Relaxed structures from a DFT study of an ordered monolayer of the silanetriol C6H3F5O3Si (O-H* + R-Si(OH)3 → O-Si(OH)2R* + H2O, R = pentafluorophenyl) on 4H-SiC(0001), with one OH on each top Si atom

They can include metastable forms, forms that only their symmetry keeps from distorting, and reference structures, such as a clean host or a free molecule. Many lattices were held, and may come from another functional. Learned potentials proposed many of the starting structures, and made any amorphous part.

A slab (22 C, 5 F, 9 H, 6 O and 17 Si atoms), relaxed in rev-vdW-DF2 with the first 12 atoms held:
59
Lattice="-5.3259 3.0749 0 0 -6.1498 0 0 0 36" pbc="T T F"
H 0 -3.075 1
H -2.663 -1.537 1
H 0 0 1
H -2.663 1.538 1
C 0 -3.075 2.098
C -2.663 -1.537 2.098
C 0 0 2.098
C -2.663 1.537 2.098
Si -1.775 -3.075 2.729
Si -4.438 -1.537 2.729
Si -1.775 0 2.729
Si -4.438 1.537 2.729
C -1.776 -3.074 4.626
C -4.438 -1.538 4.622
C -1.776 0.001 4.626
C -4.437 1.538 4.625
Si -2.663 -4.611 5.262
Si -5.325 -3.074 5.258
Si -2.665 -1.536 5.26
Si -5.324 -0.002 5.255
C 0.001 -6.149 7.149
C -5.323 -0.004 7.141
C -2.662 -4.61 7.157
C -2.666 -1.534 7.153
Si -0.884 -4.61 7.792
Si -3.552 -3.073 7.794
Si -0.884 -1.545 7.773
Si -3.555 0.006 7.799
C -0.879 -4.615 9.695
C -3.55 -3.073 9.703
C -0.882 -1.555 9.658
C -3.557 0.008 9.707
Si -2.647 -4.608 10.337
Si -0.005 -3.079 10.331
Si -2.648 -1.533 10.28
Si -0.001 -0.021 10.273
O -2.398 -1.473 11.907
O -0.03 -0.178 11.945
O -2.441 -4.56 11.962
O -0.009 -3.058 11.998
H -0.898 -0.597 12.217
H -3.091 -1.619 12.607
H -3.142 1.438 12.643
H -4.753 -2.458 13.128
Si -5.046 -0.279 13.563
O -4.319 -1.741 13.713
O -4.004 0.936 14.003
F -1.575 -1.015 14.323
H -3.522 0.837 14.844
C -1.046 -3.256 14.924
C -1.747 -2.072 15.154
F -0.476 -5.377 15.923
C -1.192 -4.225 15.931
C -2.608 -1.876 16.227
F -3.302 -0.717 16.36
C -2.019 -4.05 17.043
C -2.758 -2.876 17.179
F -2.08 1.162 18.013
F -3.574 -2.7 18.232
